PdS2Se4Ta2, sheet; r²SCAN+rVV10 (remark: doubtful); work function φ: 5.42 eV